Calculated properties

Calculations on delafossite LaCuO2 (space group R-3m) with DFT (r2SCAN) yield a rms displacement along one axis at 0 K (La) of 0.036 Å, a rms displacement along one axis at 0 K (Cu) of 0.050 Å and a rms displacement along one axis at 0 K (O) of 0.059 Å.
With r2SCAN+U, we obtain for Ni3VO4(AsO4) (space group C2/m) a rms displacement along one axis at 0 K (Ni) of 0.039 Å, a rms displacement along one axis at 0 K (V) of 0.036 Å, a rms displacement along one axis at 0 K (As) of 0.033 Å and a rms displacement along one axis at 0 K (O) of 0.054 Å.
With r2SCAN+U, we obtain for K2NiF4-type CoLaSrO4 (space group I4mm) a rms displacement along one axis at 0 K (Sr) of 0.037 Å, a rms displacement along one axis at 0 K (La) of 0.031 Å, a rms displacement along one axis at 0 K (Co) of 0.033 Å and a rms displacement along one axis at 0 K (O) of 0.057 Å.
With DFT (r2SCAN), we obtain for GaPtLa (space group Pnma) a rms displacement along one axis at 0 K (La) of 0.038 Å, a rms displacement along one axis at 0 K (Pt) of 0.035 Å and a rms displacement along one axis at 0 K (Ga) of 0.045 Å.